Task: estimate the PET-OMAD-S (machine-learned potential) result for Hf<sub>3</sub>ZrAl<sub>2</sub> in No. 164.
Answer: shear modulus (Hill average) 57.74 GPa, Young's modulus (Hill average) 147.0 GPa, highest zone-centre vibration of the computed cell 302.7 cm⁻¹, energy of mixing from Zr2Al and Hf2Al in the P63/mmc structure 2.181 meV/atom, Poisson's ratio (Hill average) 0.273 and longitudinal speed of sound in a polycrystal 4.377 km/s

Q: What does GGA-PBEsol give for ZnGa<sub>2</sub>Se<sub>2</sub>S<sub>2</sub> in No. 111?
A: The shear modulus (Hill average) is 30.39 GPa, the Young's modulus (Hill average) is 76.37 GPa, the elastic constant C11 is 79.76 GPa, the elastic constant C12 is 47.56 GPa, the elastic constant C13 is 36.31 GPa and the elastic constant C33 is 72.79 GPa.

Task: estimate the MACE-MPA-0 (machine-learned potential) result for TlIn<sub>2</sub>N<sub>3</sub>O<sub>6</sub> in No. 5 (remark: doubtful: it relaxed to a cell whose proportions differ from the given one's by over 8%).
Answer: shear modulus (Hill average) 4.18 GPa, Young's modulus (Hill average) 10.62 GPa, highest zone-centre vibration of the computed cell 1241 cm⁻¹, Poisson's ratio (Hill average) 0.271, longitudinal speed of sound in a polycrystal 1.726 km/s and transverse speed of sound in a polycrystal 0.967 km/s

Task: estimate the SevenNet-l3i5 (machine-learned potential) result for Hf<sub>4</sub>Zr<sub>8</sub>AgAu<sub>3</sub> in No. 139.
Answer: shear modulus (Hill average) 29.51 GPa, Young's modulus (Hill average) 81.01 GPa, highest zone-centre vibration of the computed cell 171.8 cm⁻¹, energy of mixing from HfZr2Ag and HfZr2Au in the P4/mmm structure 2.900 meV/atom, Poisson's ratio (Hill average) 0.373 and longitudinal speed of sound in a polycrystal 3.754 km/s

Task: estimate the EAM (force field) result for PtAu<sub>4</sub>Ag in No. 36.
Answer: shear modulus (Hill average) 31.86 GPa, Young's modulus (Hill average) 89.60 GPa, Poisson's ratio (Hill average) 0.406, longitudinal speed of sound in a polycrystal 3.330 km/s, transverse speed of sound in a polycrystal 1.323 km/s and elastic Debye temperature 175.0 K

Task: estimate the SevenNet-l3i5+D3(BJ) (machine-learned potential) result for Mg<sub>4</sub>NiO<sub>5</sub> in No. 12.
Answer: shear modulus (Hill average) 108.2 GPa, Young's modulus (Hill average) 267.3 GPa, Poisson's ratio (Hill average) 0.235, longitudinal speed of sound in a polycrystal 8.586 km/s, transverse speed of sound in a polycrystal 5.052 km/s and elastic Debye temperature 794.4 K

Q: What does PET-OMat-S (machine-learned potential) give for Mg4ZnSe5 in R3m?
A: The shear modulus (Hill average) is 16.68 GPa, the Young's modulus (Hill average) is 44.64 GPa, the elastic constant C11 is 72.70 GPa, the elastic constant C12 is 34.37 GPa, the elastic constant C13 is 29.82 GPa and the elastic constant C33 is 79.63 GPa.

Q: What does PET-OMat-S (machine-learned potential) give for ReFeP in Pnma?
A: The shear modulus (Hill average) is 152.0 GPa, the Young's modulus (Hill average) is 385.5 GPa, the Poisson's ratio (Hill average) is 0.268, the longitudinal speed of sound in a polycrystal is 6.141 km/s, the transverse speed of sound in a polycrystal is 3.458 km/s and the elastic Debye temperature is 501.9 K.

Q: What does PET-OMat-S+D3(BJ) (machine-learned potential) give for Mg<sub>4</sub>Zn<sub>4</sub>Te<sub>3</sub>Se<sub>5</sub> in No. 1?
A: The shear modulus (Hill average) is 17.80 GPa, the Young's modulus (Hill average) is 47.68 GPa, the highest zone-centre vibration of the computed cell is 309.2 cm⁻¹, the energy of mixing from MgZnTe2 and MgZnSe2 in the Pm structure is 11.73 meV/atom, the Poisson's ratio (Hill average) is 0.339 and the longitudinal speed of sound in a polycrystal is 4.053 km/s.

Task: estimate the PET-MAD-S 1.6 (machine-learned potential) result for BeZnSiGeAs4 in C2.
Answer: shear modulus (Hill average) 47.90 GPa, Young's modulus (Hill average) 117.1 GPa, highest zone-centre vibration of the computed cell 514.9 cm⁻¹, energy of mixing from BeZnSi2As4 and BeZnGe2As4 in the C2 structure -0.058 meV/atom, Poisson's ratio (Hill average) 0.222 and longitudinal speed of sound in a polycrystal 5.313 km/s

Q: What does SevenNet-0 (machine-learned potential) give for LiCuZnHfS4 in P222?
A: The shear modulus (Hill average) is 16.91 GPa, the Young's modulus (Hill average) is 45.86 GPa, the highest zone-centre vibration of the computed cell is 368.3 cm⁻¹, the energy of mixing from Cu2ZnHfS4 and Li2ZnHfS4 in the P-42m structure is -0.486 meV/atom, the Poisson's ratio (Hill average) is 0.356 and the longitudinal speed of sound in a polycrystal is 4.153 km/s.

Q: What does PET-OMAD-S (machine-learned potential) give for TiTa<sub>2</sub>C<sub>2</sub> in No. 15?
A: The shear modulus (Hill average) is 120.9 GPa, the Young's modulus (Hill average) is 306.9 GPa, the Poisson's ratio (Hill average) is 0.269, the longitudinal speed of sound in a polycrystal is 5.753 km/s, the transverse speed of sound in a polycrystal is 3.233 km/s and the elastic Debye temperature is 462.0 K.